{"compound": "gaseous B(OEt)3", "system": "name: triethoxyborane (TEB)", "method": "binary-encounter-Bethe (BEB) theory on G0W0 levels//ωB97X-D3(BJ)", "remark": "not checked against measurements", "incident electron energy at maximum ionization cross section [eV]": 80}
{"compound": "gaseous SiClBr2I", "system": "name: dibromochloroiodosilane", "method": "binary-encounter-Bethe (BEB) theory on G0W0 levels//ωB97X-D3(BJ)", "remark": "not checked against measurements", "incident electron energy at maximum ionization cross section [eV]": 60}
{"compound": "gaseous B(SH)", "system": "name: (sulfanyl)boron", "method": "binary-encounter-Bethe (BEB) theory on G0W0 levels//ωB97X-D3(BJ)", "remark": "not checked against measurements", "incident electron energy at maximum ionization cross section [eV]": 61}
{"compound": "gaseous GaCl2(Me-amd)", "system": "name: dichloro(N,N'-dimethylacetamidinato)gallium", "method": "binary-encounter-Bethe (BEB) theory on G0W0 levels//ωB97X-D3(BJ)", "remark": "not checked against measurements", "incident electron energy at maximum ionization cross section [eV]": 75}
{"compound": "gaseous Zn(NEtMe)2", "system": "name: bis(ethylmethylamido)zinc", "method": "binary-encounter-Bethe (BEB) theory on G0W0 levels//ωB97X-D3(BJ)", "remark": "not checked against measurements", "incident electron energy at maximum ionization cross section [eV]": 78}
{"compound": "gaseous BEtCl", "system": "name: chloro(ethyl)boron", "method": "binary-encounter-Bethe (BEB) theory on G0W0 levels//ωB97X-D3(BJ)", "remark": "not checked against measurements", "incident electron energy at maximum ionization cross section [eV]": 70}
{"compound": "gaseous BF2(OH)", "system": "name: difluoro(hydroxy)borane", "method": "binary-encounter-Bethe (BEB) theory on G0W0 levels//ωB97X-D3(BJ)", "remark": "not checked against measurements", "incident electron energy at maximum ionization cross section [eV]": 110}
{"compound": "gaseous Sn(hmds)(OH)", "system": "name: (bis(trimethylsilyl)amido)(hydroxo)tin", "method": "binary-encounter-Bethe (BEB) theory on Hartree-Fock orbitals with an ωB97M-V threshold", "remark": "not checked against measurements", "incident electron energy at maximum ionization cross section [eV]": 72}
{"compound": "gaseous AlCl(OiPr)", "system": "name: chloro(isopropoxo)aluminium", "method": "binary-encounter-Bethe (BEB) theory on G0W0 levels//ωB97X-D3(BJ)", "remark": "not checked against measurements", "incident electron energy at maximum ionization cross section [eV]": 71}
{"compound": "gaseous SiCl3(iPr-amd)", "system": "name: trichloro(N,N'-diisopropylacetamidinato)silane", "method": "binary-encounter-Bethe (BEB) theory on G0W0 levels//ωB97X-D3(BJ)", "remark": "not checked against measurements", "incident electron energy at maximum ionization cross section [eV]": 72}
{"compound": "gaseous [InBr3]2", "system": "name: indium tribromide dimer", "method": "binary-encounter-Bethe (BEB) theory on G0W0 levels//ωB97X-D3(BJ)", "remark": "not checked against measurements", "incident electron energy at maximum ionization cross section [eV]": 65}
{"compound": "gaseous GeH", "system": "name: germylidyne radical", "method": "binary-encounter-Bethe (BEB) theory on G0W0 levels//ωB97X-D3(BJ)", "remark": "not checked against measurements", "incident electron energy at maximum ionization cross section [eV]": 46}
{"compound": "gaseous Si(allyl)H3", "system": "name: (allyl)silane", "method": "binary-encounter-Bethe (BEB) theory on G0W0 levels//ωB97X-D3(BJ)", "remark": "not checked against measurements", "incident electron energy at maximum ionization cross section [eV]": 68}